r2SCAN+rVV10 gives a surface W atom (bonded to H and 10 W, and to 2 C of the adsorbate; 0.1 Å above the adsorbate-free surface's top heavy atom) beside reacted GaEt3 (split into C4H10Ga (on W) and C2H5 (on W)) on clean W(110) (coverage 0.88 × 10¹⁴ cm⁻²) (remark: other products may be lower) a bond length W-H of 2.02 Å, a shortest bond length W-W of 2.74 Å, a longest bond length W-W of 3.19 Å, a shortest bond length W-C (to the adsorbate) of 2.34 Å and a longest bond length W-C (to the adsorbate) of 2.51 Å.

r2SCAN+rVV10 + spin-orbit coupling predicts that hafnium atom replacing molybdenum in a free-standing 2H-MoSe2 monolayer (remark: such values missed their lab check) has a transition level above valence band (+1/0) of -0.24 eV, a transition level below conduction band (+1/0) of 1.70 eV, a transition level relative to the vacuum level (+1/0) of -5.72 eV, a transition level above valence band (0/-1) of 0.53 eV, a transition level below conduction band (0/-1) of 0.93 eV and a transition level relative to the vacuum level (0/-1) of -4.95 eV.

rev-vdW-DF2 with spin-orbit coupling predicts that a bilayer of α-In2Se3-type Ga2Se3 (fourfold side down) in AbBcA BaAcB stacking (stacking listed bottom to top, anions in uppercase) (remark: not checked against measurements; rough, as the gap is nearly or fully closed) has a computed band gap of 0.1 eV.

optB88-vdW//r2SCAN+rVV10 gives the reaction Mo(PhEt)2 → Mo(PhEt)* + PhEt (with further changes of bonds; Mo(PhEt)2 = bis(ethylbenzene)molybdenum) on Si(100)-(2×1):H with one H per dimer atom (in-plane cell area 1.18 nm²) (remark: r2SCAN+rVV10 missed its lab check on barriers; a lower path may exist; an electron probably moves on adsorption; crowded by its periodic images; from a constrained structure, not a true saddle) an activation barrier (from the adsorbed state) of 1.96 eV.